Computed values

When a Si dangling bond (backed by two Si and one O) near the interface of HfO2/SiO2 on Si(001) (model 2) (0.5 Å into the Si from interface 1, the upper (001) face of Si against SiO2, total charge 0, reaction: Si• + HCl → Si-Cl + H) is calculated with RPBE + transition-state theory with a kT/h prefactor (remark: one path at one site in one model; not checked against measurements), the log10(kf/s⁻¹) with zero-point energy correction at 125 °C is 8.7, the log10(kf/s⁻¹) with zero-point energy correction at 400 °C is 10.7, the log10(k_rev/s⁻¹) with zero-point energy correction at 125 °C is 9.1 and the log10(k_rev/s⁻¹) with zero-point energy correction at 400 °C is 10.9.

When the ligand transfer F* + SiBr(CH3)3 → Br* + SiF(CH3)3, which hands Br to a top Li atom (originally bonded to 5 F) on LiF(100) slab (cell area 1.18 nm²) is calculated with r2SCAN+rVV10 (remark: not checked against measurements), the adsorption energy E_ads prior to reaction, with negative values for exothermic adsorption is -0.33 eV, the E(adsorbed products) − E(separated reactants) is 0.27 eV and the reaction energy with the surface in its lowest-energy configuration found, separated reactants to separated products is -0.10 eV.

When a shorted capacitor of tetragonal (P4mm) BaTiO3 (001) between Pt(001) electrodes (17 cation planes thick, ending in TiO2, fcc Pt strained to fit the film, abrupt single-domain model, with Hf in place of all the outermost cations at its top interface, polarized toward the top interface) is calculated with spin-polarized r2SCAN+rVV10 on geometries relaxed without spin (remark: the same calculation in HSE06 missed its lab check), the n-type Schottky barrier with polarisation pointing away from the interface is 0.37 eV, the electron barrier height for polarization directed toward the interface is 0.62 eV, the hole barrier Φh at the interface with negative bound polarization charge is 1.86 eV and the hole barrier height for polarization directed toward the interface is 1.61 eV.

We ran GGA-PBEsol on phosphorus on the oxygen site in monoclinic HfO₂ (3-fold O site, q = -1, relaxed with P off-center) and found that its on-site force constant of P along the softest direction is 9.5 eV/Å², its P self-force constant in the principal direction of intermediate stiffness is 11.4 eV/Å² and its on-site spring constant k_max of phosphorus in the direction of greatest stiffness is 29.6 eV/Å².

We ran rev-vdW-DF2 with HSE06 band edges on Pd on Ba's site in tetragonal BaTiO3 (P4mm) (with the pure elements as reservoirs) (remark: the perfect host is probably unstable at 0 K; not checked against measurements) and found that its defect formation energy at mid-gap is 7.38 eV and its ground-state defect charge for EF − EV = Eg/2 is 0.00 e.

When water-driven Si-N bond cleavage of SiF₂-NH in cyclic SiF₂NH(SiH₂NH)₃ (SiNx cluster) in aqueous solution (in neat water with 3 additional explicit waters, associative route) is calculated with LC-ωPBE-D3(BJ)/SMD//B3LYP-D4 (remark: this method missed its lab check; ωB97M-V's Si-N barriers are far below those from measured etch rates), the maximum Gibbs energy rise from the reactants or any minimum to a later transition state at 25 °C is 40.4 kJ/mol and the decadic logarithm of the Eyring–Polanyi rate per bond in s⁻¹ at 25 °C in neat water is 5.7.

When a surface Ga atom (bonded to 3 O, and to N of the adsorbate; 1.0 Å below the adsorbate-free surface's top heavy atom) beside the adsorbed product of the step O-Ta(NMe2)4* + H2O → O-Ta(NMe2)3(OH)* + HNMe2 (earlier: Ta(NMe2)5 binds at O-H and loses NMe2 as HNMe2) on amorphous InGaZnO4 with 6.9 OH per nm² (coverage 0.86 per nm²) is calculated with r2SCAN ΔSCF on r2SCAN+rVV10 geometries (remark: its lab check passed, but had no case like this; one small patch, and a learned potential made the glass; the surface is metastable, as it has a lower form; its calibration, in a metal, may not carry over; the product may have lower forms), the Ga 2p3/2 binding energy (referenced to the vacuum level of the adsorbate-free surface, calibrated to one measured line) is 1121.93 eV.

When the band of the antisymmetric C-H stretch of CH3 bonded to C (4 modes per cell) at the reacting site after the step O-H* + SiMe3(NEt2) → O-SiMe2(NEt2)* + CH4 on amorphous SiO₂ with a surface OH density of 4.1 nm⁻² (simulation cell of 1.5 nm²) is calculated with GGA-PBEsol (remark: one small patch, and a learned potential made the glass; the product may have lower forms), the average interatomic distance in the bonds that stretch is 1.102 Å.

When carbon on the oxygen site paired with magnesium on the zirconium site in baddeleyite (ZrO₂) (charge -1, spin 1/2, on the O site with 3 Zr at a mean 2.09 Å, about C1 symmetry, nucleus: Zr with 6 O at 2.05 to 2.29 Å and 1 C at 2.61 Å, 2.61 Å from the atom with the most spin) is calculated with HSE (remark: this charge is never the stable one; the isotropic part is numerically unsure by about 3 MHz; the isotropic part lacks core polarization), the smallest-magnitude principal value of the ⁹¹Zr hyperfine tensor is -56.2 MHz, the A(⁹¹Zr) principal value (middle in magnitude) is -57.4 MHz and the zirconium-91 principal hyperfine coupling (largest in magnitude) is -85.0 MHz.

We ran RPBE at r2SCAN's lattice on carbon on the aluminum site paired with magnesium on the aluminum site in alpha-Al₂O₃ (R3̄c) (charge -1, C1 symmetry, local vibrational mode: the highest of 2, mainly a stretch of O-C) (remark: its lab check passed, but had no case like this) and found that its wave number within the harmonic approximation is 1123 cm^-1.

When a 4-atom Mn cluster on bare Si(100), with buckled dimers (p(2×2)) (lowest form found, unreacted with the surface) is calculated with HSE06+D3(BJ)//r2SCAN+rVV10 (remark: the same calculation in r2SCAN+rVV10 missed its lab check; the intact adatom is only metastable; its magnetic state differs between methods; the flat form isn't level), the binding energy per atom relative to isolated adatoms (positive = bound) is 0.47 eV.

We ran optB88-vdW//rev-vdW-DF2 on the reaction Ru(acac)2(CO)2* → Ru(acac)(CO)2* + acac* on Al-terminated RuAl(100) precovered with 1.9 CH3CH(CH2)CH3 per nm² (1.61 nm² cell, acac: acetylacetonate) (remark: the same calculation in rev-vdW-DF2 missed its lab check on clean surfaces' barriers; the clean surface was searched harder than the layer) and found that its transition-state energy relative to that on the clean surface, both referenced to the gas phase is -0.94 eV.

We ran r2SCAN+rVV10//rev-vdW-DF2 on H₂O* dissociation to OH* and H* on the Ru(101̄5) surface at a Cp precoverage of 1.8 nm⁻² (A = 1.69 nm²) (remark: the same calculation in rev-vdW-DF2 missed its lab check on clean surfaces' barriers; any barrier to entering the layer is left out) and found that its transition-state energy referenced to the vapor-phase reactant is -0.11 eV.

When layered h-AlN (constrained flat) with 12.5 cat.% Mg and charge-compensating nitrogen vacancies (4.17% of N sites) (σ = 0, single SQS configuration, Al₄₂Mg₆N₄₆) is calculated with LDA (remark: not checked against measurements), the unit-cell dimension a is 3.317 Å and the cell length c is 4.120 Å.

When an H atom (neighbours In at 1.83 Å (which has 4 O), In at 2.13 Å (5 O), In at 2.39 Å (4 O); nearest O at 2.76 and 2.79 Å) at an O vacancy holding one H (charge +1; as H on metal; the missing O was bonded to 4 In; nearest metals In at 2.0 Å, In at 2.3 Å, In at 2.4 Å, In at 2.8 Å and In at 4.0 Å) in a-In₂O₃ is calculated with LAK on r2SCAN geometries (remark: such values missed their lab check, which had only other elements; a learned potential made the glass), the ²H quadrupole coupling constant C_Q is 0.042 MHz and the electric field gradient asymmetry parameter is 0.51.

When a surface W atom (bonded to 10 W, and to Cl and P of the adsorbate; 0.1 Å above the adsorbate-free surface's top heavy atom) beside reacted PCl3 (split into P (on W) and 3 × Cl (on W)) on clean W(110) (adsorption density 0.88 nm⁻²) is calculated with r2SCAN ΔSCF on r2SCAN+rVV10 geometries (remark: its lab check passed, but had no case like this; other products may be lower), the W 4f7/2 binding energy (referenced to the Fermi level, calibrated to one measured line) is 31.45 eV, the W 4f7/2 BE shift from the substrate signal is 0.06 eV, the initial-state contribution to the W 4f7/2 core-level shift relative to the substrate peak is 0.26 eV and the final-state contribution to the W 4f7/2 core-level shift relative to the substrate peak is -0.20 eV.